molybdenum diselenide [C2/m]; r2SCAN+rVV10; net magnetization: 0.0 μ_B/atom
ZnK4Sb2 [R-3m]; r2SCAN+rVV10; average volume per atom: 42 Å³/atom
CdBa [Pm-3m]; r2SCAN+rVV10; mass per unit volume: 5.61 g/cm3; energy relative to the most stable decomposition products: -24 meV atom⁻¹; crystal binding energy relative to isolated atoms: 2.12 eV/atom; N(E_F): 0.69 per eV per atom
Hg2MgNa [Fm-3m]; r²SCAN; intrinsic resistivity at 300 K: 13 μΩ cm
Zr2InN [P63/mmc]; r²SCAN; current spin polarization (I_maj − I_min)/(I_maj + I_min): 0.0 %; minimum directional plasma frequency: 3.36 eV; free-carrier plasma frequency along the direction where it is highest: 3.78 eV; resistivity scaling figure of merit ρ_0 × λ: 18.7 10⁻¹⁶ Ω m²; product of bulk resistivity and mean free path along the most favourable axis: 18.2 10⁻¹⁶ Ω m²; resistivity scaling figure of merit ρ_0 × λ (worst axis): 18.9 10⁻¹⁶ Ω m²
AgMoO2(AsO4) [Pna21]; r2SCAN with independent particles and HSE06's gap, where absorption reaches 1 per μm; photon energy at α = 1 × 10⁴ cm⁻¹: 3.47 eV
Pt5Al3 [Pbam]; r²SCAN; √⟨v_F²⟩: 4.97 10⁵ m/s
K2GeTeO6 [P-31c]; HSE06+D3; average volume per atom: 14 Å³/atom
ordered Mg0.5Hg0.5O [R-3m]; r2SCANh; net magnetization: 0.0 μ_B/atom
KNa5H4F2 [C2/m]; HSE06; calculated band gap E_g: 4.5 eV
Sn8BePd7Hf8 [F-43m]; r²SCAN; average volume per atom: 21 Å³/atom
Ti2NaKO5 [Cm]; r2SCAN+rVV10; wavenumber of the softest optical phonon: 86 1/cm; highest zone-centre phonon wavenumber with the longitudinal-optical (LO) correction: 942 1/cm; total hyperbolic bandwidth: 603 1/cm
AlOs2Si [Fm-3m]; PBEsol; intrinsic (phonon-limited) resistivity along the easy transport direction at room temperature: 8.98 μΩ cm; ratio of the resistivity along the least conductive direction to that along the most conductive: 1.00; ρ(300 K) for 8 nm × 8 nm wire: 17.0 μΩ cm
calcium orthovanadate [C2/m]; r²SCAN (remark: without LO-TO splitting); highest Γ-point phonon frequency: 932 1/cm
AuKSe [Cmcm]; r²SCAN; static dielectric constant ε_0: 9
yttrium monotelluride [P6_3/mmc]; PBE; net magnetization: 0.0 μ_B/atom